Computed values

* Ba₄Co₄Si₃Ge in I4mm, No. 107: SevenNet-l3i5 (machine-learned potential) (remark: doubtful: it relaxed to a cell whose proportions differ from the given one's by over 8%) elastic Debye temperature 198.4 K
* BaYIn2 in P4/mmm, (110) surface, 5.5 Å film: GGA-PBEsol density of states within about 0.2 eV of the Fermi level 0.897 states/eV per atom